DFT results

Compound & Case & Functional & Remark & Result \\
\hline
gaseous RuH(CO)2 & name: dicarbonylhydridoruthenium & CCSD(T)//ωB97X-D3(BJ) & not checked against measurements & IP_vert 8.17 eV; IE_ad 7.33 eV; adiabatic electron affinity (AEA) 1.98 eV; vertical detachment energy of the anion 2.38 eV \\
gaseous ZrMeF & name: fluoro(methyl)zirconium & B2GP-PLYP-D3(BJ)//ωB97X-D3(BJ) & not checked against measurements; a ground state's spin is unsure & IP_vert 6.81 eV; IE_ad 6.61 eV \\
gaseous TaCl5(NHMe2) & name: pentachloro(dimethylamine)tantalum & r²SCAN-D4//ωB97X-D3(BJ) & not checked against measurements & IP_vert 9.84 eV; AIE (cation is a loosely bound fragment complex) 8.65 eV; vertical electron affinity 1.75 eV; adiabatic electron affinity (AEA) 2.04 eV; vertical detachment energy of the anion 2.27 eV \\
gaseous MnCl2 & name: manganese dichloride & PBE0-D3(BJ)//ωB97X-D3(BJ) & not checked against measurements & IP_vert 10.66 eV; IE_ad 10.60 eV; vertical electron affinity 1.31 eV; adiabatic electron affinity (AEA) 1.33 eV; vertical detachment energy of the anion 1.36 eV \\
gaseous FeOCl & name: chlorooxoiron & PBE0-D3(BJ)//ωB97X-D3(BJ) & not checked against measurements; a ground state's spin is unsure & IP_vert 10.81 eV; vertical electron affinity 2.47 eV; adiabatic electron affinity (AEA) 2.53 eV \\
gaseous Cu(OtBu) & name: (tert-butoxo)copper & PBE0-D3(BJ)//ωB97X-D3(BJ) & not checked against measurements & IP_vert 8.10 eV; IE_ad 7.93 eV; vertical electron affinity 1.05 eV; adiabatic electron affinity (AEA) 1.12 eV; vertical detachment energy of the anion 1.24 eV \\
gaseous RuH(PF3)2 & name: hydridobis(trifluorophosphine)ruthenium & r²SCAN-D4//ωB97X-D3(BJ) & not checked against measurements & IP_vert 7.69 eV; IE_ad 7.11 eV; vertical electron affinity 1.35 eV; adiabatic electron affinity (AEA) 2.18 eV; vertical detachment energy of the anion 2.80 eV \\
gaseous BiF3 & name: bismuth trifluoride & PBE0-D3(BJ)//ωB97X-D3(BJ) & not checked against measurements & IP_vert 12.47 eV; IE_ad 12.31 eV; vertical electron affinity 0.78 eV; adiabatic electron affinity (AEA) 1.58 eV; vertical detachment energy of the anion 3.35 eV \\